Compound; Space group; Case; Method; Remark; S 2p core-level shift with respect to S_C in the +2 charge state [eV]
C; Fd-3m; Al on C's site next to S on C's site, charge +1, atom: S with 3 C at 1.70 Å and 1 Al at 2.06 Å, part of the defect; PBEsol ΔSCF on r2SCAN geometries; "such values missed their lab check, which had only other elements; one k-point can split like atoms by about 0.3 eV"; -2.84